Simulation summary

r²SCAN gives CeZn in Pm-3m an absorption of a small sphere in water (400 to 700 nm) of 19 μm²/μm³ and an absorption of a small sphere in water (700 to 1350 nm) of 5.0 μm²/μm³. r²SCAN gives Sc5NiPd4 in P4/mmm an absorption of a small sphere in water (400 to 700 nm) of 29 μm²/μm³ and an absorption of a small sphere in water (700 to 1350 nm) of 7.3 μm²/μm³. r²SCAN predicts that Nb4Mn5Al in P4/mmm has an absorption of a small sphere in water (400 to 700 nm) of 9.2 μm²/μm³ and an absorption of a small sphere in water (700 to 1350 nm) of 3.4 μm²/μm³. r²SCAN predicts that Y4GaSeS2 in P2/m has an absorption of a small sphere in water (400 to 700 nm) of 25 μm²/μm³ and an absorption of a small sphere in water (700 to 1350 nm) of 10 μm²/μm³. r2SCAN+rVV10 gives LiMn3Se2S4 in P-3m1 an absorption of a small sphere in water (400 to 700 nm) of 17 μm²/μm³ and an absorption of a small sphere in water (700 to 1350 nm) of 8.3 μm²/μm³. r²SCAN gives Pd4Cu2Zn3 in P-3m1 an absorption of a small sphere in water (400 to 700 nm) of 23 μm²/μm³ and an absorption of a small sphere in water (700 to 1350 nm) of 4.3 μm²/μm³. r²SCAN predicts that Ca3TaNb2N6 in C2/m has an absorption of a small sphere in water (400 to 700 nm) of 15 μm²/μm³ and an absorption of a small sphere in water (700 to 1350 nm) of 19 μm²/μm³. r²SCAN predicts that La3Pd2AgIn3 in P-62m has an absorption of a small sphere in water (400 to 700 nm) of 18 μm²/μm³ and an absorption of a small sphere in water (700 to 1350 nm) of 4.9 μm²/μm³.